Bi3InN4 in I4/mmm was studied in PBEsol, where its ΔH_f equals 0.60 eV atom⁻¹.